Cs3AuF6 (space group P4/mnc)
functional: r²SCAN
mean Bader basin volume (Cs): 36.3 Å³
mean Bader basin volume (Au): 17.7 Å³
mean Bader basin volume (F): 16.4 Å³

CaMgAgGa2 (space group I-4m2)
functional: r²SCAN
mean Bader basin volume (Ca): 15.0 Å³
mean Bader basin volume (Mg): 7.0 Å³
mean Bader basin volume (Ag): 27.2 Å³
mean Bader basin volume (Ga): 27.8 Å³

Sc2Ni12P7 (space group P-6)
functional: r²SCAN
mean Bader basin volume (Sc): 10.3 Å³
mean Bader basin volume (Ni): 10.4 Å³
mean Bader basin volume (P): 14.4 Å³

Ni2AuSe3 (space group P-3m1)
functional: r²SCAN
mean Bader basin volume (Ni): 10.8 Å³
mean Bader basin volume (Au): 22.1 Å³
mean Bader basin volume (Se): 21.3 Å³